{"formula": "alpha-quartz SiO₂", "sg": "P3₂21, No. 154", "case": "Pb(Si), charge -1, spin 1/2, about C1 symmetry, nucleus: O with 1 Si at 1.58 Å and 1 Pb at 2.13 Å, 2.13 Å from the atom with the most spin", "xc": "r2SCAN on HSE06 geometries", "remark": "in a test radical the isotropic part was over 25% off the all-electron value", "isotropic ¹⁷O HFCC [MHz]": -121, "¹⁷O anisotropic HFCC A_aniso (A∥ = A_iso + 2A_aniso) [MHz]": -30.6}
{"formula": "anatase TiO₂", "sg": "I4₁/amd, No. 141", "case": "nearest-neighbor Al(Ti)–F(O) pair, charge +1, spin 1/2, about C1 symmetry, nucleus: O with 1 Al at 1.84 Å and 2 Ti at 1.90 to 1.98 Å, 2.65 Å from the atom with the most spin", "xc": "DD-PBE0 on HSE06 geometries", "remark": "a lower, rearranged state exists", "isotropic ¹⁷O HFCC [MHz]": -8.69, "¹⁷O anisotropic HFCC A_aniso (A∥ = A_iso + 2A_aniso) [MHz]": -8.07, "¹⁷O nuclear quadrupole coupling e²Qq/h [MHz]": -1.11, "Voronoi atomic spin population ρ [electrons]": 0.047}
{"formula": "β-Ga₂O₃", "case": "nearest-neighbor Sn(Ga)–Oᵢ pair, charge 0, spin 1/2, on the Ga site with 6 O at a mean 2.00 Å, about C1 symmetry, nucleus: O with 3 Ga at 1.84 to 1.93 Å, 2.15 Å from the atom with the most spin", "xc": "r2SCAN on HSE06 geometries", "remark": "this charge is never the stable one; in a test radical the isotropic part was over 25% off the all-electron value", "isotropic ¹⁷O HFCC [MHz]": -62.1, "¹⁷O anisotropic HFCC A_aniso (A∥ = A_iso + 2A_aniso) [MHz]": -31.9}
{"formula": "m-HfO₂", "case": "nearest-neighbor Al(Hf)–Nb(Hf) pair, charge +1, spin 1/2, about C1 symmetry, nucleus: O with 1 Al at 2.07 Å and 2 Hf at 2.28 to 2.32 Å, with the most spin", "xc": "DD-PBE0 on HSE06 geometries", "remark": "a lower, rearranged state exists", "isotropic ¹⁷O HFCC [MHz]": -48.2, "¹⁷O anisotropic HFCC A_aniso (A∥ = A_iso + 2A_aniso) [MHz]": -126, "¹⁷O nuclear quadrupole coupling e²Qq/h [MHz]": -14.0, "Voronoi atomic spin population ρ [electrons]": 0.859}
{"formula": "4H-SiC", "case": "nearest-neighbor P(C)–Oᵢ pair, 4H polytype, charge 0, spin 1/2, on the quasi-cubic site of C, about C1 symmetry, nucleus: O with 1 P at 1.56 Å and 1 Si at 1.62 Å, part of the defect, 1.62 Å from the atom with the most spin", "xc": "HSE06 hybrid DFT", "remark": "this charge is never the stable one; probably depends on the cell's size; sensitive to the k-mesh", "isotropic ¹⁷O HFCC [MHz]": -48.6, "¹⁷O anisotropic HFCC A_aniso (A∥ = A_iso + 2A_aniso) [MHz]": -1.08, "¹⁷O nuclear quadrupole coupling e²Qq/h [MHz]": -5.39, "electric field gradient asymmetry parameter": 0.73, "Voronoi atomic spin population ρ [electrons]": 0.017, "spin-up minus spin-down s occupation in the atom's PAW sphere [electrons]": 0.005}
{"formula": "α-Al2O3", "sg": "R-3c", "case": "F on O's site next to Hf on Al's site, charge -1, spin 1/2, about C1 symmetry, nucleus: O with 4 Al at 1.87 to 2.01 Å, 3.32 Å from the atom with the most spin", "xc": "r2SCAN on HSE06 geometries", "remark": "in a test radical the isotropic part was over 25% off the all-electron value", "isotropic ¹⁷O HFCC [MHz]": -49.7, "¹⁷O anisotropic HFCC A_aniso (A∥ = A_iso + 2A_aniso) [MHz]": -6.61}
{"formula": "cassiterite (SnO₂)", "case": "Os(Sn), charge +3, spin 1/2, about D2h symmetry, nucleus: O with 1 Os at 1.89 Å and 2 Sn at 2.18 to 2.23 Å, 1.89 Å from the atom with the most spin, mean of 4 alike", "xc": "HSE06 hybrid DFT", "isotropic ¹⁷O HFCC [MHz]": -4.07, "¹⁷O anisotropic HFCC A_aniso (A∥ = A_iso + 2A_aniso) [MHz]": -9.73, "¹⁷O nuclear quadrupole coupling e²Qq/h [MHz]": -2.96, "electric field gradient asymmetry parameter": 0.79, "Voronoi atomic spin population ρ [electrons]": 0.055, "spin-up minus spin-down s occupation in the atom's PAW sphere [electrons]": 0.001}
{"formula": "Hf1 O4 Si1", "sg": "I4₁/amd, No. 141", "case": "nearest-neighbor Si(Hf)–Y(Hf) pair, charge 0, spin 1/2, about Cs symmetry, nucleus: O with 1 Si at 1.61 Å and 2 Hf at 2.12 to 2.27 Å, 2.7 Å from the atom with the most spin, mean of 2 alike", "xc": "PBEsol on HSE06 geometries", "remark": "a lower, rearranged state exists", "isotropic ¹⁷O HFCC [MHz]": -0.42, "¹⁷O anisotropic HFCC A_aniso (A∥ = A_iso + 2A_aniso) [MHz]": -6.95, "Voronoi atomic spin population ρ [electrons]": 0.042}